Calculated properties

rev-vdW-DF2 predicts that the band of the antisymmetric C-H stretch of CH2 bonded to two C (mixed with the antisymmetric C-H stretch of CH3 bonded to C; antisymmetric C-H stretch of CH2 bonded to C and Si; one mode per cell) at the reacting site after the step O-H* + Si(nPr)(OMe)3 → O-Si(nPr)(OMe)2* + MeOH on (101)-oriented alpha-cristobalite SiO2 with 4.9 Q3 Si-OH surface sites per nm² (simulation cell of 1.6 nm²) (remark: such values missed their lab check in r2SCAN+rVV10; the product may have lower forms) has a harmonic frequency of 2971 1/cm.
HISS gives an N vacancy with added 2 H near the interface of Si3N4 on Si(001) (2.1 Å into the amorphous Si3N4 from interface 1) (remark: one site in one model; shallow levels aren't counted; includes a wider rearrangement of the stack; the defect moves or rebonds away from this site) a stable charge state q for EF = EV (Si) of 3 e and a thermodynamically stable charge state for EF at the Si CBM of -1 e.
LAK on r2SCAN geometries gives a Ga atom (bonded to 5 O; 3.04 Å from the defect) at interstitial H (charge -1; as a hydroxyl; nearest metals Ga at 2.4 Å, Zn at 2.7 Å, Ga at 2.8 Å, Ga at 3.0 Å and Ga at 3.0 Å) in amorphous ternary oxide containing gallium and zinc in a mole ratio of 2 to 1 (remark: such values missed their lab check; a learned potential made the glass; metals trap two of the electrons) a ⁷¹Ga quadrupolar coupling constant C_Q of -12.0 MHz.
PBE0-D3(BJ) on r2SCAN+rVV10 geometries gives the reaction Al-O + NH3 → Al-NH2 + H-O of one molecule with one Al-O bond in amorphous Al3O3N (at one 1.86 Å bond picked as typical, with the attacked Al bonded to 5 O and 1 N, and the leaving O to 3 Al at angles of 129° and 140° to the bond) (remark: barely checked against measurements; a learned potential made the glass; other bonds change too; probably about 0.2 eV too low, to judge by coupled cluster on molecules; the search is unsure in glasses with a metal; includes a lasting rearrangement of the glass) a TS energy (relative to the isolated molecule and bare glass) of 3.18 eV.
PBEsol on HSE06 geometries gives the silicon–lanthanum complex (Si_Hf–La_Hf) in monoclinic HfO2 (charge 0, spin 1/2, about C1 symmetry, nucleus: Si with 5 O at 1.67 to 1.84 Å, part of the defect, 2.99 Å from the atom with the most spin) (remark: a lower, rearranged state exists) a N↑ − N↓ in the atom's Voronoi cell of -0.002 electrons.
harmonic transition-state theory on r2SCAN+rVV10//rev-vdW-DF2 predicts that the reaction HCl* → Cl* + H* on Al-terminated γ-TiAl(110) precovered with 11.0 Cl per nm² (A = 1.37 nm²) (remark: the same calculation in rev-vdW-DF2 missed its lab check on clean surfaces' barriers; the layer has a lower arrangement that the search missed; the surface itself rearranges; counts from the reactant's rearranged layer; the top may be too high, as its layer is in a higher form than the reactant's; may include a further rebuilding of the surface; the layer is metastable; the slab's lower magnetic state isn't used) has a log10 of the reactive sticking coefficient at 300 °C, neglecting site blocking by the layer of -20.3.
PBEsol at r2SCAN's lattice gives the iron–boron complex (Fe_Ga–B_Ga) in wurtzite GaN (charge 0, C1 symmetry, local vibrational mode: the 2nd highest of 7) (remark: may lie within the host's longitudinal optical band) a harmonic vibrational frequency of 741 1/cm.
r2SCAN+rVV10//rev-vdW-DF2 predicts that the dissociation of adsorbed SiH3N(CH3)2 into adsorbed SiH2N(CH3)2 and adsorbed H on the Si-terminated (011) surface of PtSi (b < a < c setting) precovered with 5.1 F per nm² (A = 1.58 nm²) (remark: the same calculation in rev-vdW-DF2 missed its lab check on clean surfaces' barriers; the surface itself rearranges; the layer rearranges into a higher form than its reference, and a lower one may exist; DFT didn't follow the whole path) has a forward barrier Ea,fwd, referenced to the adsorbed reactant of 0.43 eV and a ΔETS relative to the clean surface (gas-phase reference for both) of 0.93 eV.
rev-vdW-DF2 gives the formation of AlH* and N(CH3)2* from AlH(N(CH3)2)* on the NiAl(100) surface terminated by Al atoms a TS Al···N distance (bond cleavage) of 2.90 angstrom, an abs(ν_imag) at the TS, rigid slab of 132 1/cm, a net Bader charge of the adsorbate at the transition state of -1.24 e and a zero-point energy contribution to the forward activation barrier of -0.07 eV.
r2SCAN with HSE06 band edges predicts that iridium incorporated on the yttrium sublattice in cubic O3Y2 (Ia-3) (8a site, 6-fold coordinated by O, average neighbour distance 2.28 Å, at the chemical potentials giving the lowest formation energy, μ_Ir = 0 eV and μ_Y = -7.44 eV referenced to the elements) (remark: an unsure finite-size correction; not checked against measurements) has a defect formation energy of the -4 charge state for EF at the valence band edge of 19.97 eV.
B3LYP-D4/C-PCM gives the fourth intermediate in the aqueous cleavage of the Si-O bond of SiF3-OAl(OH)3⁻ (a cluster model of a silicate of Al) by OH⁻ (3 further explicit waters, etchant at 1 mol/L, associative path; at this point: adduct) (remark: continuum solvation is poor at so high a charge) a Si(central)–O(leaving) bond length of 1.781 angstrom.
ωB97M-V/C-PCM//B3LYP-D4 predicts that Ge-Ge bond breaking in Ge(OH)-Ge by HF2⁻ in water, corner site, ten-atom Ge cage with H termination, (111)-face cluster model (plus 3 explicit H2O, etchant conc. 1 M, proceeding associatively) (remark: this method missed its lab check; ωB97M-V's barriers for Ge and SiGe are far above those from measured etch rates) has a ΔG‡(25 °C, largest rise from reactants or any earlier minimum) of 142.3 kJ/mol and a log10 of the Eyring rate constant per bond (s⁻¹) at 25 °C and 1 M etchant of -12.1.
r2SCAN+rVV10 gives one Zr atom on free-standing monolayer 1H-WS2 with two neighbouring empty S columns (where it lands) a Bader charge of Zr of 1.31 e, a Hirshfeld spin moment of Zr of 0.00 μ_B, a net spin moment of 0.0 μ_B, a nearest-neighbor Zr–S distance of 2.64 angstrom and a nearest-neighbor Zr–W distance of 2.67 angstrom.
rev-vdW-DF2//r2SCAN+rVV10 predicts that the removal of one surface atom as Ag(g) on initially bare Ag(111), after adsorbing 6.9 N per nm² (0.86 nm² cell) (remark: not checked against measurements; a rebuilt layer, which a real surface needn't reach; an upper bound) has a lowest removal energy found among the sites, with any ligands supplied by the surface of 3.67 eV.
PBE0-D3(BJ)/SMD//B3LYP-D4 predicts that the aqueous cleavage of the Ti-N bond of Ti(OH)3-NH2 (a cluster model of the oxidised surface of a nitride of Ti) by H3PO4 (3 further explicit waters, etchant at 1 mol/L, a path on which the metal first binds the new group) (remark: this method missed its lab check; includes the metal's uptake of water; the metal may hold too few waters) has a ΔG(separated reactants → reactant complex) at 25 °C of -29.6 kJ/mol, a Gibbs free energy change from the separated reactants to the bond-intact intermediate bearing a new non-water ligand on the metal center at 25 °C of -57.8 kJ/mol, a ΔG‡ of the second TS (Ti–N scission with H transfer, 25 °C) measured from the separated reactants of -9.3 kJ/mol and a relative Gibbs energy of the post-reaction complex (25 °C, separated reactants as zero) of -64.8 kJ/mol.
LC-ωPBE-D3(BJ)/SMD//B3LYP-D4 with no outer waters predicts that the aqueous conversion of [VF4(OH)(H2O)]⁻ (octahedral, doublet) to [VF4(OH)]⁻ (trigonal bipyramidal, doublet) (balancing H2O in the liquid state) (remark: not checked against measurements) has a standard Gibbs energy change at 25 °C of -4.6 kJ/mol.
r2SCAN-D4/SMD//B3LYP-D4 predicts that the aqueous cleavage of the In-O bond of In(OH)2(H2O)-OIn(OH)2(H2O) (a cluster model of In2O3) by two HF (3 further explicit waters, etchant at 1 mol/L, its parts already together, a path on which the metal first binds the new group) (remark: this method missed its lab check; the change with temperature is unreliable; the metal has fewer neighbors than in many solids, so may react far more easily than its film; the metal may hold too few waters; ωB97M-V's barriers on metals are below measured ones; forms with a further bridge, which can be much lower, were left out) has a decadic logarithm of the Eyring–Polanyi rate per bond in s⁻¹ at 80 °C with the pre-formed etchant complex at 1 mol dm⁻³ of 6.9.
r2SCAN+rVV10 gives the removal of one surface atom as ZrO2(g) on initially pristine ZrN (100), with 2.4 N per nm² replaced by O (cell area 0.84 nm²) (remark: not checked against measurements; an upper bound) a lowest removal energy found among the sites, with any ligands supplied by the surface of 10.46 eV.
r2SCAN+rVV10 gives F-covered Nb(110) at a coverage of 19.6 F atoms/nm², starting from the clean surface (cell area 0.92 nm²) (remark: a rebuilt layer, which a real surface needn't reach) a broken backbonds per supercell of 6.
HISS + transition-state theory with r2SCAN prefactors gives a substitutional chlorine impurity (Cl_O) in amorphous In-Ga-Zn-O of composition In:Ga:Zn = 1:3:6 (site mean) (remark: a learned potential made the glass; not checked against measurements; a lower hop is often missed; one hop doesn't show how mobile it is) a decimal logarithm of the per-second rate for Cl hopping to another site over the lowest barrier, charge +1, at 100 °C of -4.2, a decimal logarithm of the per-second rate for Cl hopping to another site over the lowest barrier, charge +1, at 250 °C of 0.8 and a decimal logarithm of the per-second rate for Cl hopping to another site over the lowest barrier, charge +1, at 400 °C of 3.6.
HISS predicts that a Si vacancy near the interface of SiO2 on 4H-SiC(1-100) (2.8 Å into the 4H-SiC from interface 1, at a site bonded to 4 C) (remark: one site in one model; the defect moves or rebonds away from this site; the same calculation in HSE06 missed its lab check) has an Et − Ev (+2/+1), 4H-SiC of 1.32 eV and an Et − Ev (+1/-1), 4H-SiC of 2.12 eV.
DD-PBE0 on HSE06 geometries predicts that the zirconium–lithium complex (Zr_Ga–Li_Ga) in beta-Ga2O3 (C2/m) (charge 0, spin 1/2, on the Ga site with 4 O at a mean 1.84 Å and the Ga site with 6 O at a mean 2.00 Å, about C1 symmetry, nucleus: Zr with 6 O at 1.92 to 2.29 Å, part of the defect, 4.48 Å from the atom with the most spin) has a quadrupole interaction constant eQV_zz/h for zirconium-91 of -52.1 MHz and a N↑ − N↓ in the atom's Voronoi cell of 0.000 electrons.
ωB97M-V/SMD//B3LYP-D4 gives the aqueous oxidation of the Si-Si bond of SiH(SiH3)F-SiH3 (a cluster model of silicon) by HO2⁻ (3 further explicit waters, etchant at 1 mol/L, an alternative to the lowest path found, multistep oxidation) (remark: this method missed its lab check; rough, as a constrained structure stands in for a saddle) a ΔG‡(25 °C, largest rise from reactants or any earlier minimum) of 32.9 kJ/mol.
r2SCAN+rVV10//rev-vdW-DF2 gives cyclo[CCHCHCHCHCH]* + * → cyclo[CCCHCHCHCH]* + H* on Si/Ti-terminated TiSi2(131) in the C54 structure, Miller indices referred to axes with a < b < c (remark: not checked against measurements) a ΔE of reaction with adsorbates at infinite separation of 0.16 eV.